Simulation summary

At the optPBE-vdW level, a neutral Br interstitial in CsYCdBr6 (space group P312) (27-atom cell) shows a total spin magnetic moment of the cell of 1 μ_B and a largest local magnetic moment (spin contribution) of 0.354 μ_B.
At the r²SCAN level, the (0 1 0) face of IrF₄ (iridium tetrafluoride) (space group Fdd2) (d_slab = 9.5 Å) shows a magnetization M of 0.40 μB per atom.
According to TM, a neutral Ga vacancy (site 2 of 2) in Sc9Ga3O2 (space group P-3m1) (28-atom cell, from the pure elements) (remark: doubtful: it includes the strain energy of another functional's geometry) has an energy of formation of 3.18 eV.
According to HSE06, the (001) surface of Sc2Se3 (space group Fddd) (17.1 Å film) has a calculated Eg^dir of 1.783 eV. Experimentally, bulk Sc2Se3 (Fddd) has a band gap of 2.13 eV.
According to GGA-PBEsol, As_P in Ba₈Pd₃P (space group R3̄m) (1 out of 4) has an electronic DOS in a window of about ±0.4 eV centered on the Fermi energy of 0.795 states/eV per atom.
According to HSE06, the (11-20) surface of InSiO3 (space group P-31m) (4.8 Å film) has a mean nearest-neighbour distance of 1.757 angstrom, a height difference between the highest and lowest nuclei in the film of 4.268 angstrom and a closest atom–atom distance of 1.620 angstrom.
According to MS1, Ga_Cu⁰ in CuGaSi₂O₆ (space group R3) (supercell size: 40 atoms, reference: pure elements) (remark: doubtful: it includes the strain energy of another functional's geometry) has an energy of formation of 1.75 eV.
According to GGA-PBEsol, Cs₂CdGeTe₄ (space group I4̄2m) has a B0 of 17 GPa.
According to SevenNet-0+D3(BJ) (machine-learned potential), LaH2I (space group R-3m) has a G_Hill of 11.23 GPa, an E_Hill of 29.09 GPa, a C11 of 78.86 GPa, a C12 of 35.10 GPa, a C13 of 4.83 GPa and a C33 of 21.37 GPa.
At the HISS level, Ir_Ca⁰ (15-fold site) in Ca₃Ir₂Si₄ (space group C2/m) (periodic cell with 27 atoms) shows an electronic DOS in a window of about ±0.4 eV centered on the Fermi energy of 0.280 states/eV per atom.
At the GGA-PBEsol level, the (1 1 0) face of Ta₅W₄Pt (space group P4/mmm) (d_slab = 9.1 Å) shows an E_vac − EF of 4.79 eV.
According to GGA-PBEsol, Mg₂Ag₃In (space group P3̄m1) has an electronic DOS in a window of about ±0.2 eV centered on the Fermi energy of 0.235 states/eV per atom, a G_Hill of 28.44 GPa, an E_Hill of 76.26 GPa, a C11 of 144.0 GPa, a C12 of 54.67 GPa and a C13 of 39.84 GPa.